First-principles data

formula, symmetry, system, theory, result
Ta₂NbN₃, "P-62m, hexagonal", "(10-10) face, d_slab = 13.5 Å", PBEsol, DOS near EF (about ±0.2 eV) 0.397 states/eV per atom
NiSi, -, "film, in (001) orientation,, thickness t ≈ 11 Å", r²SCAN, DOS near EF (about ±0.2 eV) 0.355 states/eV per atom
PtPdSi₂, "Pmc2₁, orthorhombic", "(010) face, d_slab = 6.1 Å", PBEsol, DOS near EF (about ±0.2 eV) 0.488 states/eV per atom
layered LiMoO₂, "R-3m, rhombohedral", "(11-20) face, d_slab = 8.3 Å", PBEsol, DOS near EF (about ±0.2 eV) 0.322 states/eV per atom
rock-salt InAs, "Fm-3m, cubic", -, PBEsol+SOC, DOS near EF (about ±0.2 eV) 0.555 states/eV per atom; ⟨vF⟩ 8.308 10⁵ m/s
CoAl, -, "(110) film, about 10 Å thick, with Hf for the outermost Al", PBEsol, DOS near EF (about ±0.2 eV) 0.808 states/eV per atom
NiFe, "P-6m2, hexagonal", "(11-20) face, d_slab = 4.9 Å", PBE, DOS near EF (about ±0.2 eV) 0.932 states/eV per atom; maximum site-projected spin moment 3.034 Bohr magnetons
1T-PtTe₂, -, -, PBE+D3(BJ)-ATM, DOS near EF (about ±0.2 eV) 0.433 states/eV per atom